[rev-vdW-DF2] CH2CH2OH adsorbed on Mo(110) precovered with 3.6 PF3 per nm², 1.12 nm² cell: minimum bond length from adsorbed-species carbon to surface molybdenum = 2.32 Å, minimum bond length from adsorbed-species hydrogen to surface molybdenum = 2.12 Å, minimum bond length from adsorbed-species oxygen to surface molybdenum = 2.30 Å, r_max(C–H), adsorbate-internal bonds = 1.14 Å, length of the C–C bond in the adsorbed state = 1.51 Å, C–O bond length in the adsorbate = 1.52 Å